DFT results

r2SCAN meta-GGA gives CdZnIn4Se4S4 in F-43m a B_0 of 68 GPa.
r2SCAN meta-GGA gives a (20-1)-oriented surface of CuVO3 in C2/m an ionization potential (IP) of 5.55 eV.
r2SCAN meta-GGA gives TiSi5O12 in C2 a rigidity modulus of 26 GPa and a Young's modulus (Y) of 57 GPa.
HSE06 with spin-orbit coupling where it matters, at 300 K gives ordered Mg0.75Zn0.25O in P63/mmc a density of states effective mass for electrons m_de with the HSE06 hybrid functional of 0.34 mₑ.
r2SCAN meta-GGA predicts that TiTeO5 in P21/c has a density ρ of 5.46 g/cm^3, an E_compound − E_competing phases of 17 meV per atom and an E_coh per atom of 4.96 eV/atom.
r2SCAN meta-GGA predicts that CoIr in P-3m1 has an E_f of 0.06 eV/atom.
r2SCAN meta-GGA predicts that Zr5Cd4PbB8 in R3m has an area-weighted mean surface energy from the Wulff construction of 0.93 J m-2, a Wulff area fraction of the main facet family of 68 % and an elongation of the Wulff polyhedron of 1.
DFT (PBEsol) predicts that Na3Li12ScV15O45(BO3) in P1 has a rigidity modulus of 18 GPa and a Young's modulus (Y) of 46 GPa.
RPBE gives the (0001) surface of WRu3 in P63/mmc (slab: large) an energy of nitrogen adsorption with the revised Perdew–Burke–Ernzerhof (RPBE) functional of -1.12 eV, an energy of oxygen adsorption with the revised Perdew–Burke–Ernzerhof (RPBE) functional of -0.79 eV and a RPBE adsorption energy difference E_ads(N) − E_ads(O) of -0.33 eV.
r2SCAN meta-GGA predicts that Ta14NbSn in Cmmm has a rigidity modulus of 58 GPa and a Young's modulus (Y) of 158 GPa.
r2SCAN meta-GGA gives Zn8In3Ga5O20 in P63/mmc a separation between the STH level and the top of the valence band of 0.83 eV and a self-trapped hole (STH) binding energy of 0.21 eV.
r2SCAN+rVV10 predicts that GdAg8Hg15BeB7Se32 in P2 (remark: the magnetic order is undecided) has a magnetic moment per atom of 0.11 Bohr magnetons per atom.
r2SCAN meta-GGA gives a (210)-oriented surface of Ba3Sc2Te2O12 in Pn-3m (remark: may be polar) a surface energy of 1.37 J m-2.
r2SCAN meta-GGA predicts that Na2CdGeO4 in Pc has a high-frequency dielectric constant ε_∞ (r2SCAN) of 2.99.
HSE06 hybrid DFT predicts that MgSc2O4 in Fd-3m has a calculated band gap of 5.72 eV.
r2SCAN meta-GGA gives chalcopyrite CuBSe2 in I-42d a volume per atom of 16.9 Å3/atom.
r2SCAN meta-GGA predicts that Ba16LaCu7NpTe7O48 in Cmmm has a max. atomic moment of 0.94 μB, a volume magnetization μ_0M of 0.00 T, an absolute spin polarisation at the Fermi level of 0.00 % and a magnetic energy difference ΔE = E_other − E_FM (lowest-energy other order) of -10 meV per magnetic atom.
r2SCAN meta-GGA predicts that a (0001)-oriented surface of Si25C23 in P3m1 (remark: may be polar) has a surface energy of 3.00 J m-2.
r2SCAN+rVV10 predicts that EuIn30SnAs32 in P-43m has an E_f of -0.36 eV/atom.
HSEsol predicts that Mg16Sn8Ge8AsN31 in P1 has a volume per atom of 12.8 Å3/atom.
r2SCAN meta-GGA gives a (001)-oriented surface of Cs2Ti5O10 in Cmcm a surface energy of 0.30 J m-2.
HSE06 hybrid DFT gives In2Ga3AlAs6 in Pmn21 a calculated direct gap E_g^dir of 1.21 eV and a calculated band gap in the presence of spin-orbit coupling of 1.11 eV.
r2SCAN meta-GGA predicts that a (021)-oriented surface of Si2AsH4 in Fddd has a surface energy of 0.27 J m-2.
r2SCAN meta-GGA gives Sc5Hf2Ta3Os10 in Immm a volume per atom of 16.3 Å3/atom.
HSEsol predicts that Ba2PbWO6 in C2/m has a magnetic moment per atom of 0.00 Bohr magnetons per atom.
DFT (PBEsol) gives a (10-11)-oriented surface of Ta4CN3 in P63/mmc a surface energy of 2.99 J m-2.
r2SCAN+rVV10 predicts that Th4Ge3Bi in Pm-3m has a density ρ of 9.51 g/cm^3, an E_coh per atom of 5.85 eV/atom and an electronic DOS g(E_F) of 0.36 per eV per atom.
r2SCAN+D4 gives TiAsTe4 in Cmc21 (remark: the magnetic order is undecided) a magnetic moment per atom of 0.00 Bohr magnetons per atom.
r2SCAN meta-GGA gives Pd2B in Pnnm a B_0 of 185 GPa.
r2SCAN meta-GGA gives Ti5Au4 in C2/m a volume per atom of 17.0 Å3/atom.
r2SCAN meta-GGA predicts that La3Se2F2 in R-3m has a rigidity modulus of 36 GPa and a Young's modulus (Y) of 93 GPa.
r2SCAN+rVV10 gives Ba2CaBiO6 in Fm-3m a max. atomic moment of 0.17 μB, a volume magnetization μ_0M of 0.07 T, an absolute spin polarisation at the Fermi level of 100 % and a magnetic energy difference ΔE = E_other − E_FM (lowest-energy other order) of 9.1 meV per magnetic atom.